* 4H-silicon carbide (P63mc), Na in an interstitial position: HSE06 (remark: a lower state may be missing; this method missed its lab check) maximum stable charge state 1 e, lowest stable defect charge state 0.00 e
* Ir2Si (Pnma), r2SCAN structure, axes b < a < c: PBEsol + Boltzmann transport with a constant mean free path (remark: the same calculation in r2SCAN missed its lab check; a component's sign depends on the scattering that is assumed) ordinary RH (B ∥ a, B → 0, 295 K) 1.54 ×10⁻¹⁰ m³/C, ordinary low-field Hall coefficient RH for B ∥ b at 295 K (negative for electrons) 0.012 ×10⁻¹⁰ m³/C, initial slope dρ_H/dB of the ordinary Hall resistivity at 295 K for B ∥ c (negative if electron-like) -1.10 ×10⁻¹⁰ m³/C, direction-averaged initial slope dρ_H/dB of the ordinary Hall resistivity at 295 K (negative if electron-like) 0.150 ×10⁻¹⁰ m³/C
* bare TiN(100) surface, ordered monolayer of the phosphonic acid C12H11O3P (R-PO(OH)2 → RPO3H* + ½ H2, R = biphenyl-4-yl): r2SCAN+rVV10 on rev-vdW-DF2 geometries (remark: this kind of calculation missed its lab check) surface coverage that minimizes the energy per molecule (out of 3.2, 3.74 and 4.48) 3.74 molecules/nm²
* bare Mo(110), C atom (bonded to 3 H and N; one of 4 alike) of intact adsorbed SiMe2(NMe2)2, coverage 0.89 per nm²: PBEsol ΔSCF on r2SCAN+rVV10 geometries (remark: its lab check passed, but had no case like this; at best metastable, as a reacted form is lower) EB(C 1s) (EF = 0, calibrated to one experimental line) 285.92 eV